First-principles data

formula, system, theory, result
TS of the protolysis SiHCl3(g) + CH3SH(g) → SiCl3SCH3(g) + H2(g), singlet pathway, ωB97X-D3(BJ), H–H distance of the bond being formed 1.15 Å; Mayer bond index of the incipient H–H bond 0.27
reactant complex of the gas-phase protolysis TaHCp2Cl2 + HCl → TaCp2Cl3 + H2, 2S+1 = 1, ωB97X-D3(BJ), interatomic distance for the H-H bond made in the reaction 2.28 Å; MBO(H–H) for the bond made in the reaction 0.00
reactant complex of the gas-phase reaction MoH2Cp2 + SiH(OSiH3)3 → MoH(Si(OSiH3)3)Cp2 + H2, singlet; second reactant: a molecular model of a hydride; surface modeled: silica, ωB97X-D3(BJ), interatomic distance for the H-H bond made in the reaction 2.86 Å; MBO(H–H) for the bond made in the reaction 0.00